{"formula": "Nb1 O10 Sb1 Ta2", "sg": "Pm, no. 6", "xc": "PET-OMAD-S (machine-learned potential)", "remark": "without LO-TO splitting", "maximum zone-center phonon frequency (no LO-TO splitting) [1/cm]": 975}
{"formula": "1T-PtSe2", "sg": "P-3m1", "xc": "rev-vdW-DF2", "remark": "without LO-TO splitting", "maximum zone-center phonon frequency (no LO-TO splitting) [1/cm]": 221}